Calculated properties

Task: estimate the r2SCAN result for HfZr2O6 in #164 (pressure: 5 GPa).
Answer: harmonic mean of the directional hole effective masses 0.709 m_e

Q: What does PBE give for Al2Sc2GaYN6 in #5 (pressure: 6 GPa)?
A: The harmonic mean of the directional hole effective masses is 0.488 m_e.

Q: What does PBE give for a 2D form of WSeTe?
A: The harmonic mean of the directional hole effective masses is 0.526 m_e.

Q: What does PBE give for Al2YLaO6 in #123 (remark: doubtful)?
A: The harmonic mean of the directional hole effective masses is 0.852 m_e.

Q: What does vdW-DF-cx give for GeSi5N8 in #6?
A: The harmonic mean of the directional hole effective masses is 1.056 m_e.

Task: estimate the PBEsol result for PbGeI4 in C2/m.
Answer: harmonic mean of the directional hole effective masses 0.691 m_e

Task: estimate the PW91 result for Te2PbO6 in P21/c.
Answer: harmonic mean of the directional hole effective masses 2.014 m_e

Task: estimate the revPBE result for Sn3SiO8 in R-3.
Answer: harmonic mean of the directional hole effective masses 2.255 m_e